Crystal; System; Functional; Remark; Result
low-density amorphous structure of InGaZnO₄ at 4.75 grams per cubic centimetre; O atom (bonded to 1 Ga and 2 Zn at 1.82 to 1.96 Å), pristine structure from quench run 5; LAK on r2SCAN geometries; "such values missed their lab check; a learned potential made the glass"; ¹⁷O C_Q -4.69 MHz
amorphous multicomponent oxide with In, Ga and Zn cations in a mole ratio of 10:1:1; "O atom (bonded to 3 In; to 4 In without the defect; 3.74 Å from the defect) at interstitial H (charge +1; as a hydroxyl; nearest metals In at 2.6 Å, In at 2.6 Å, Ga at 2.7 Å, In at 3.1 Å and Zn at 3.2 Å)"; DFT (r2SCAN); "such values missed their lab check; a learned potential made the glass; the sign means little, as η is near 1"; "¹⁷O C_Q 4.49 MHz; asymmetry parameter of the nuclear quadrupole interaction 0.91"
amorphous In-Ga oxide (In:Ga = 3:1); "O atom (bonded to 2 In and 1 Ga; 3.98 Å from the defect) at an O vacancy holding one H (charge +1; as H on metal; the missing O was bonded to 1 In and 2 Ga; nearest metals Ga at 2.1 Å, In at 2.3 Å, Ga at 2.7 Å, Ga at 3.3 Å and In at 3.5 Å)"; HSE06 on r2SCAN geometries; "such values missed their lab check; a learned potential made the glass; the sign means little, as η is near 1"; ¹⁷O C_Q -4.73 MHz
amorphous In-Zn oxide (In:Zn = 1:1); "O atom (bonded to 4 Zn; 1.81 Å from the defect) at an O vacancy holding two H (charge +2; as one H on metal and a hydroxyl; the missing O was bonded to 3 In and 1 Zn; nearest metals Zn at 1.9 Å, In at 2.2 Å, In at 2.2 Å, In at 2.7 Å and Zn at 3.3 Å)"; LAK on r2SCAN geometries; "such values missed their lab check; a learned potential made the glass; the structure isn't a minimum in HSE06"; ¹⁷O C_Q 2.04 MHz